Computed values

crystal, space group, theory, density of electronic states at εF [per eV per atom]
Nb5Ru6In, P2/m, DFT-r2SCAN, 0.82
InMg₁₄Zn, "P4/mmm, #123", DFT-r2SCAN, 0.39